First-principles data

Cd₃BeS₄ (I4̄2m, No. 121) was studied in r2SCAN+rVV10, where its average volume per atom equals 21.8 Å^3/atom.